Task: estimate the r²SCAN+rVV10 result for Pd4Se(110) (P-421c) on top of WC(10-11) (P-6m2).
Answer: interfacial work of separation 4.63 J/m², shortest interatomic distance across the interface 2.08 angstrom and contact potential 0.394 eV

Task: estimate the r²SCAN+rVV10 with HSE06 band edges result for MgBr2 on ZrSe2 (remark: this method failed a lab check: barrier for holes).
Answer: barrier height for holes going from the bottom layer to the top layer 2.04 eV

Task: estimate the r²SCAN+rVV10 with HSE06 band edges result for ZnS(110) (F-43m) covered by AuZn(110) (Pm-3m) (remark: this method failed a lab check: a barrier's change between two metals on one substrate).
Answer: electron injection barrier 1.75 eV and hole injection barrier 1.66 eV

Task: estimate the r²SCAN+rVV10 result for ScTaO4(010) (P2/c) on top of MgWO4(010) (P2/c).
Answer: interfacial work of separation 2.03 J/m², shortest interatomic distance across the interface 2.11 angstrom and interface dipole potential step ΔV 0.344 eV

Task: estimate the r²SCAN+rVV10 result for Pnma SrV2O6(100) on R-3m Bi2Se3(0001).
Answer: interfacial work of separation 0.126 J/m², shortest interatomic distance across the interface 2.83 angstrom and interface dipole potential step ΔV 0.481 eV

Q: What does r²SCAN+rVV10 with HSE06 band edges give for P3121 Te(10-10) on I222 Ag2BaSnSe4(001)?
A: The barrier height for holes going from the film to the substrate is 0.0338 eV and the barrier height for electrons going from the substrate to the film is -0.427 eV.

Task: estimate the r²SCAN+rVV10 result for Ag(111) (Fm-3m) on top of LaGa2(0001) (P6/mmm).
Answer: interfacial work of separation 2.08 J/m², shortest interatomic distance across the interface 2.58 angstrom and contact potential 0.185 eV

Q: What does r²SCAN+rVV10 with HSE06 band edges give for LaSeF(10-10) (P63/mmc) covered by ScSb(100) (Fm-3m) (remark: this method failed a lab check: a barrier's change between two metals on one substrate)?
A: The electron injection barrier is 0.806 eV and the hole injection barrier is 1.64 eV.

Q: What does r²SCAN+rVV10 give for PtAl(100) (P213) on top of InNbO4(11-1) (P2/c)?
A: The shortest interatomic distance across the interface is 1.77 angstrom and the interface dipole potential step ΔV is -0.613 eV.

Q: What does r²SCAN+rVV10 give for a film of Re(0001) on TaN-ended TaN(10−11) (tungsten carbide structure)?
A: The interfacial work of separation is 4.15 J/m², the W_ad (capped at 2γ_metal) is 4.15 J/m², the Young's contact angle is 73.0 deg and the equilibrium interfacial distance d_0 is 2.04 angstrom.

Task: estimate the r²SCAN+rVV10 result for a film of Rh(111) on La2O3(0001) (A-type sesquioxide type) (remark: this method failed a lab check: a work of adhesion's change between two substrates).
Answer: interfacial work of separation 1.36 J/m², W_ad (capped at 2γ_metal) 1.36 J/m² and Young's contact angle 119 deg

Q: What does r²SCAN give for Pt in the Ag matrix (T = 600 K)?
A: The Gibbs energy of GB segregation is -0.030 eV, the strongest segregation energy is -0.030 eV and the solute misfit volume is -2.99 Å^3.